formula, symmetry, case, functional, remark, result
Ca₂SiAl, "Cmcm, No. 63", in the unit cell of Ca₂GaAl, HSE06, -, density of states within about 0.2 eV of the Fermi level 0.450 states/eV per atom
AlRuAs, P4/nmm, on the lattice of MgRuAs, LDA, -, density of states within about 0.2 eV of the Fermi level 0.255 states/eV per atom
η-Ti3N2, R-3m, at 5 GPa, PBEsol, -, density of states within about 0.2 eV of the Fermi level 0.511 states/eV per atom
ScIrCoGa, "F-43m, No. 216", -, LAK, -, density of states within about 0.2 eV of the Fermi level 0.237 states/eV per atom; mean Fermi velocity 2.733 10⁵ m/s
Ba₄C₃F, "Pm-3m, No. 221", -, r2SCAN, -, density of states within about 0.2 eV of the Fermi level 1.421 states/eV per atom
CoAl2, P-62m, -, vdW-DF-cx, -, density of states within about 0.2 eV of the Fermi level 0.372 states/eV per atom
MgHfIrZn, F-43m, on the lattice of MgTiIrZn, optB88-vdW, -, density of states within about 0.2 eV of the Fermi level 0.532 states/eV per atom; mean Fermi velocity 4.958 10⁵ m/s
Sc₂As, "P-62m, No. 189", -, BEEF-vdW, "doubtful: the average over energy may be far from the value at the Fermi level itself, and can even change the other way", density of states within about 0.2 eV of the Fermi level 1.243 states/eV per atom
Ga4AlN3Sb2, R3m, -, PBEsol, doubtful, density of states within about 0.2 eV of the Fermi level 0.203 states/eV per atom
Ti₂SiC, "P4/mmm, No. 123", -, AM05, -, density of states within about 0.2 eV of the Fermi level 0.219 states/eV per atom; mean Fermi velocity 3.315 10⁵ m/s
Sr₂SnPbSi, "Pm, No. 6", -, r2SCAN+SOC, -, density of states within about 0.2 eV of the Fermi level 0.346 states/eV per atom
PtNiSi₂, "Pmc2₁, No. 26", in the unit cell of CoNiSi₂, PBEsol, -, density of states within about 0.2 eV of the Fermi level 0.239 states/eV per atom
MoRu2Ni2, I4mm, +3% shear strain between [001] and [110], r2SCAN, -, density of states within about 0.2 eV of the Fermi level 1.146 states/eV per atom; energy relative to the unstrained cell 6.222 meV/atom; shear stress 5.205 GPa
La₂RhSe, "P4/mmm, No. 123", -, LDA, -, density of states within about 0.2 eV of the Fermi level 0.821 states/eV per atom; mean Fermi velocity 3.871 10⁵ m/s
Ni₂Si₃, "P6₃/mmc, No. 194", -, r2SCAN, -, density of states within about 0.2 eV of the Fermi level 0.267 states/eV per atom
CaZnAl, "P-62m, No. 189", -, PBEsol, -, density of states within about 0.2 eV of the Fermi level 0.459 states/eV per atom; shear modulus (Hill average) 37.54 GPa; Young's modulus (Hill average) 91.35 GPa; elastic constant C11 91.48 GPa; elastic constant C12 31.04 GPa; elastic constant C13 36.70 GPa